Calculated properties

We ran r²SCAN on cubic Au (space group Fm3̄m, No. 225) (uniaxially strained by +2.4% along [110]) and found that its N(E) within ~0.2 eV of E_F is 0.270 states/eV per atom and its mean Fermi velocity ⟨v_F⟩ is 14.28 10⁵ m/s.
We ran r²SCAN+SOC on orthorhombic Rh₂SiAs (space group Pmc2₁, No. 26) and found that its N(E) within ~0.2 eV of E_F is 0.165 states/eV per atom.
We ran HSE06 on tetragonal Sc₂CuO₄ (space group I4/mmm, No. 139) and found that its N(E) within ~0.2 eV of E_F is 0.073 states/eV per atom.
When orthorhombic Ti₂Cu₃Ag₃ (space group Pmm2, No. 25) (under biaxial strain of +2.4% in the (001) plane) is calculated with PBEsol, the N(E) within ~0.2 eV of E_F is 0.703 states/eV per atom, the E_strained − E_unstrained is 10.25 meV/atom and the average in-plane stress (tensile positive) is 5.019 GPa.
When tetragonal Ti₂Fe₃Al (space group P4/mmm, No. 123) is calculated with HSE06, the N(E) within ~0.2 eV of E_F is 0.355 states/eV per atom.
When tetragonal CsKIn₂Pb₂ (space group P4mm, No. 99) is calculated with LDA (VWN) (remark: doubtful: the k-mesh, or the interpolation on it, may be too coarse), the N(E) within ~0.2 eV of E_F is 0.240 states/eV per atom.
We ran LAK on tetragonal PdNiInSn (space group P4mm, No. 99) and found that its N(E) within ~0.2 eV of E_F is 0.360 states/eV per atom and its mean Fermi velocity ⟨v_F⟩ is 6.816 10⁵ m/s.
We ran PBEsol on orthorhombic CdCu₂ZnO₄ (space group Cmmm, No. 65) and found that its N(E) within ~0.2 eV of E_F is 0.430 states/eV per atom.
When monoclinic NbTe₂ (space group C2/m, No. 12) (under biaxial strain of +3% in the (010) plane) is calculated with WC, the N(E) within ~0.2 eV of E_F is 0.461 states/eV per atom.
When hexagonal close-packed Ni (under biaxial strain of -1% in the (101̄0) plane) is calculated with PBEsol, the N(E) within ~0.2 eV of E_F is 2.008 states/eV per atom, the mean Fermi velocity ⟨v_F⟩ is 1.937 10⁵ m/s, the spin polarization near the Fermi level is -83.17 %, the maximum site-projected spin moment is 0.597 μB, the E_strained − E_unstrained is 2.699 meV/atom and the average in-plane stress (tensile positive) is -3.920 GPa. When unstrained Ni (fcc, Fm-3m) is measured, the ordered moment is 0.6 μB (for Ni, 0 K, neutron diffraction).
We ran r²SCAN on tetragonal VNi₂Zn₃ (space group P4/mmm, No. 123) and found that its N(E) within ~0.2 eV of E_F is 0.555 states/eV per atom.
We ran MS-PBEl on orthorhombic V₂Al₅Fe (space group Cmmm, No. 65) (10 GPa) and found that its N(E) within ~0.2 eV of E_F is 0.361 states/eV per atom, its spin polarization near the Fermi level is -46.28 % and its maximum site-projected spin moment is 2.635 μB.
When trigonal Sc₂GeS (space group P3m1, No. 156) is calculated with r²SCAN, the N(E) within ~0.2 eV of E_F is 0.573 states/eV per atom.
We ran r²SCAN+D3(BJ) on rhombohedral MgMoN₂ (space group R3̄m, No. 166) (in the unit cell of MgTiN₂) and found that its N(E) within ~0.2 eV of E_F is 0.311 states/eV per atom and its mean Fermi velocity ⟨v_F⟩ is 4.102 10⁵ m/s.
We ran OFR2 on tetragonal Nd₂Ir₃RhGe₄ (space group P4̄m2, No. 115) (5 GPa) and found that its N(E) within ~0.2 eV of E_F is 0.522 states/eV per atom.
When γ-MoC (uniaxially strained by -2% along [11̄00]) is calculated with PBEsol, the N(E) within ~0.2 eV of E_F is 0.211 states/eV per atom, the mean Fermi velocity ⟨v_F⟩ is 5.677 10⁵ m/s, the E_strained − E_unstrained is 8.035 meV/atom and the longitudinal stress in uniaxial tension (+) or compression (−) is -12.34 GPa.